| crystal | space group | system | method | remark | result | lab value |
|---|---|---|---|---|---|---|
| Ta₅Nb | P3̄m1, No. 164 | - | HSE06 | doubtful: it includes the strain energy of another functional's geometry | ΔH_f -0.01 eV atom⁻¹ | - |
| MgRuIn | Amm2 | - | PET-MAD-S 1.6 (machine-learned potential) | - | average volume per atom 17.1 Å³/atom | - |
| Hf₂MoCd | P4/mmm, No. 123 | on the lattice of Hf2MoIn | PBEsol | - | N(E) within ~0.2 eV of E_F 0.757 states/eV per atom; average Fermi velocity 3.778 10⁵ m/s; G_H 47.89 GPa; aggregate Young's modulus Y (VRH) 127.1 GPa; second-order elastic constant C11 206.3 GPa; second-order elastic constant C12 101.0 GPa | - |
| In₃Al₂B₃P₈ | P222, No. 16 | -1% biaxial strain in the (010) plane | r²SCAN | - | direction-averaged hole mass m_h (harmonic mean) 0.257 m₀; E(ε) − E(0) 2.060 meV per atom; mean in-plane normal stress in the tension-positive convention -1.743 GPa | - |
| Ba2Ag4InSi3 | P-4m2 | - | LAK | - | ΔH_f -0.07 eV atom⁻¹ | - |
| orthorhombic-I zirconia | - | - | GW (G0W0 from HSE06) | - | calculated band gap E_g 5.75 eV | ZrO2 (phase not stated): band gap = 5.8 eV |
| Co₄Ag₃ | I4/mmm, No. 139 | - | v2-sregTM | - | calculated band gap E_g 0.00 eV | - |
| Li₂Al₂Se₃Te | Pm, No. 6 | - | rev-vdW-DF2 | - | calculated min. direct gap 0.811 eV | - |
| Sc₃IrZn₂ | I4/mmm, No. 139 | I4/mmm order with 56% unlike pairs | MS1 | doubtful: it includes the strain energy of another functional's geometry | ΔE relative to the P4/mmm configuration -15.20 meV per atom | - |
| MoNi₅ | P6̄2m, No. 189 | at 15 GPa | OFR2 | - | average volume per atom 10.5 Å³/atom | - |
| Rh₄Cu₂In₂BC | I4/mmm, No. 139 | - | PET-OMat-S (machine-learned potential) | - | G_H 51.67 GPa; aggregate Young's modulus Y (VRH) 141.0 GPa; second-order elastic constant C11 312.8 GPa; second-order elastic constant C12 142.8 GPa; second-order elastic constant C13 103.4 GPa; second-order elastic constant C33 252.2 GPa | - |
| In₄AlPSb₄ | R3m, No. 160 | - | vdW-DF-cx | - | average volume per atom 32.4 Å³/atom | - |